In experiments on Hg3Te2I2 (monoclinic, C2/c), the density is 7.508 g/cm³ (calculated from X-ray cell). When Hg3Te2I2 (I213, #199) is calculated with r2SCAN+rVV10, the density is 7.37 g/cm³, the energy above competing phases is -46 meV/atom and the cohesive energy is 1.71 eV/atom. We ran r²SCAN on Zn2HfSnN4 (Pc) and found that its density is 7.47 g/cm³, its energy above competing phases is 45 meV/atom and its cohesive energy is 4.55 eV/atom. When NbTi2MgN4 (Cmmm, #65) is calculated with r²SCAN, the density is 5.65 g/cm³, the energy above competing phases is 91 meV/atom, the cohesive energy is 6.15 eV/atom and the states at Fermi level is 0.39 per eV per atom. When RhYTe (F-43m, #216) is calculated with r2SCAN+rVV10, the density is 7.81 g/cm³, the energy above competing phases is -50 meV/atom and the cohesive energy is 5.47 eV/atom. When RhCo2Cu3O6 (C2/m, #12) is calculated with r2SCAN+U, the density is 6.71 g/cm³ and the energy above competing phases is 11 meV/atom. We ran r²SCAN on Al3Ga6Cu4Ni2 (P4/mmm, #123) and found that its density is 6.87 g/cm³, its energy above competing phases is 30 meV/atom, its cohesive energy is 3.77 eV/atom and its states at Fermi level is 0.28 per eV per atom. When Zr3SiC2 (P63/mmc, #194) (treated as non-magnetic) is calculated with r²SCAN, the density is 5.93 g/cm³, the cohesive energy is 7.07 eV/atom and the states at Fermi level is 0.282 per eV per atom. We ran r²SCAN on NbSc4P5 (P63/mmc, #194) and found that its density is 3.93 g/cm³, its cohesive energy is 5.49 eV/atom and its states at Fermi level is 0.091 per eV per atom. When PtSe (R-3m, #166) is calculated with rev-vdW-DF2, the density is 11.46 g/cm³, the energy above competing phases is 46 meV/atom and the states at Fermi level is 0.56 per eV per atom. We ran r²SCAN on CuCo7Fe8 (Pm-3m, #221) and found that its density is 8.35 g/cm³, its energy above competing phases is 43 meV/atom, its cohesive energy is 4.80 eV/atom and its states at Fermi level is 0.32 per eV per atom. We ran r²SCAN on Ca2MgSiF2 (P63/mmc) and found that its density is 2.46 g/cm³, its energy above competing phases is 201 meV/atom and its cohesive energy is 4.22 eV/atom. When TiAl3-type Pt3Ta is calculated with r²SCAN, the density is 20.41 g/cm³, the energy above competing phases is 12 meV/atom, the cohesive energy is 7.01 eV/atom and the states at Fermi level is 0.35 per eV per atom. When Cs(OF2)(PF6) (P-1) is calculated with r2SCAN+rVV10, the density is 3.29 g/cm³, the energy above competing phases is 30 meV/atom and the cohesive energy is 3.54 eV/atom. When LiSi3As3 (Cmc21, #36) is calculated with r2SCAN+rVV10, the density is 3.38 g/cm³, the energy above competing phases is 33 meV/atom and the cohesive energy is 3.83 eV/atom. We ran r²SCAN on Sc2Si2Se (P-6m2, #187) and found that its density is 4.01 g/cm³, its energy above competing phases is 107 meV/atom, its cohesive energy is 5.00 eV/atom and its states at Fermi level is 0.30 per eV per atom. We ran r2SCAN+D4 on CuSbTe3 (R3m) and found that its density is 7.15 g/cm³ and its states at Fermi level is 0.646 per eV per atom. When La3B15H2 (I4/mmm, #139) is calculated with r²SCAN, the density is 4.71 g/cm³, the energy above competing phases is 25 meV/atom, the cohesive energy is 6.06 eV/atom and the states at Fermi level is 0.14 per eV per atom. When NaSi3As (R3m, #160) is calculated with r²SCAN, the density is 2.78 g/cm³, the energy above competing phases is 104 meV/atom and the cohesive energy is 3.73 eV/atom. When Fe2Mn2PS3 (Amm2, #38) is calculated with r²SCAN, the density is 4.53 g/cm³, the energy above competing phases is 153 meV/atom and the cohesive energy is 4.16 eV/atom. As measured, TiO2 (phase not stated) has a density of 4.23 g/cm³ (fully dense). As measured, TiO2 (rutile, P42/mnm) has a cohesive energy of 6.6 eV per atom. When titanium(IV) oxide (C2, #5) is calculated with r²SCAN, the density is 3.42 g/cm³ and the cohesive energy is 6.71 eV/atom. When Bi2AgTlSe4 (R-3m, #166) is calculated with r2SCAN+rVV10, the density is 8.08 g/cm³, the energy above competing phases is 1 meV/atom and the cohesive energy is 3.09 eV/atom. When LaSr2O3 (P-3m1, #164) is calculated with r²SCAN, the density is 5.87 g/cm³, the energy above competing phases is 52 meV/atom and the states at Fermi level is 0.23 per eV per atom. In the lab, Be2W (P63/mmc) shows a density of 10.744 g/cm³ (X-ray density). We ran r²SCAN on Be2W (I4/mmm, #139) and found that its density is 10.37 g/cm³, its energy above competing phases is 445 meV/atom, its cohesive energy is 5.07 eV/atom and its states at Fermi level is 0.34 per eV per atom. We ran r2SCAN+U on FeMn2CsO6 (C2/m, #12) and found that its density is 4.17 g/cm³ and its energy above competing phases is -40 meV/atom. When HgCuK2SiAs3 (Pm, #6) is calculated with r2SCAN+rVV10, the density is 4.25 g/cm³, the energy above competing phases is 144 meV/atom and the cohesive energy is 2.83 eV/atom. When Bi5SnPbLi2Sb (R3m, #160) is calculated with r2SCAN+rVV10, the density is 8.12 g/cm³, the energy above competing phases is 43 meV/atom, the cohesive energy is 2.69 eV/atom and the states at Fermi level is 0.066 per eV per atom. When AlMgLiP2 (I-4, #82) is calculated with r²SCAN, the density is 2.09 g/cm³, the energy above competing phases is 67 meV/atom and the cohesive energy is 3.50 eV/atom. We ran r²SCAN on Ag2AuGe (Pmm2) and found that its density is 11.48 g/cm³, its energy above competing phases is 168 meV/atom, its cohesive energy is 3.14 eV/atom and its states at Fermi level is 0.28 per eV per atom. When ScTaO4 (I41/a) is calculated with r²SCAN, the density is 7.38 g/cm³, the energy above competing phases is 63 meV/atom and the cohesive energy is 7.28 eV/atom. In the lab, AgSbTe2 (Fm-3m) shows a density of 7.12 g/cm³ (composition may be Ag19Sb29Te52). We ran r²SCAN on AgSbTe2 (Fd-3m) and found that its density is 7.09 g/cm³, its energy above competing phases is 19 meV/atom, its cohesive energy is 2.59 eV/atom and its states at Fermi level is 0.18 per eV per atom. We ran r²SCAN on MoCsBr4 (P2/m, #10) and found that its density is 4.21 g/cm³, its energy above competing phases is 22 meV/atom and its cohesive energy is 3.19 eV/atom. We ran r²SCAN on AgSi2AsP2 (Imm2) and found that its density is 4.13 g/cm³, its energy above competing phases is 38 meV/atom, its cohesive energy is 3.74 eV/atom and its states at Fermi level is 0.13 per eV per atom.